DFT results

* low quartz (silicon(IV) oxide), C substituting for O neighboring Ge substituting for Si, charge -1, spin 1/2, about C1 symmetry, nucleus: O with 2 Si at 1.61 to 1.62 Å, 3.53 Å from the atom with the most spin: r2SCAN on HSE06 geometries (remark: in a test radical the isotropic part was over 25% off the all-electron value) ¹⁷O isotropic hyperfine coupling constant -3.79 MHz, oxygen-17 anisotropic hyperfine constant b, defined by A∥ = a + 2b -0.82 MHz
* single Ni atom on freestanding pristine monolayer 1T-PtSe2, transition-state structure for through-plane migration across the sheet: r2SCAN+rVV10 distance from the sheet's mid-plane 0.00 Å, Ni Bader charge 0.55 e, site-projected moment of Ni (Hirshfeld scheme) 0.85 μB, total magnetization 0 μB, d_min(Ni–Se) 2.26 Å, d_min(Ni–Pt) 2.34 Å
* gas-phase reaction BiCl3 → BiCl2 + Cl: a collision-limit estimate on ωB97M(2)//PBE0-D3(BJ) (remark: not checked against measurements) upper-bound log10 k(p→∞) at 200 °C, with k in s⁻¹ -15.8, upper-bound log10 k(p→∞) at 300 °C, with k in s⁻¹ -10.1, upper-bound log10 k(p→∞) at 400 °C, with k in s⁻¹ -6.1
* dissociative electron attachment to gas-phase Mo(NH2) giving Mo⁻ + NH2: PBE0-D3(BJ)//ωB97X-D3(BJ) (remark: not checked against measurements; a structure keeps a stray imaginary mode) thermodynamic threshold energy at 0 K 2.29 eV